DFT results

According to MACE-MPA-0 (machine-learned potential), ordered SrTi0.5Hf0.5O3 [No. 38] has a lowest optical phonon at the zone centre (negative if imaginary) of 69.55 cm⁻¹.